Computed values

Calculations on a surface Cu atom (bonded to 9 Cu, and to C of the adsorbate; level with the adsorbate-free surface's top heavy atom; one of 3 alike) beside reacted COS (split into CO (on Cu) and S (on Cu)) on clean (111) surface of copper (θ = 1.14 nm⁻²) with r2SCAN+rVV10 (remark: other products may be lower) yield a length of the shortest copper–copper bond of 2.50 Å, a longest Cu–Cu bond length of 2.55 Å and an interatomic distance of the Cu-C bond (substrate to adsorbate) of 2.02 Å.